Calculated properties

InAu2Sb (P21/m) | PET-OMat-S (machine-learned potential) | isotropic shear modulus μ (Hill approximation) 18.21 GPa | Young's modulus E in the Hill approximation 50.35 GPa | Hill-averaged Poisson ratio 0.383 | vL (polycrystal) 2.879 km s⁻¹ | S-wave velocity of the polycrystalline material 1.255 km s⁻¹ | elastic-constant Debye temperature TD 149.2 K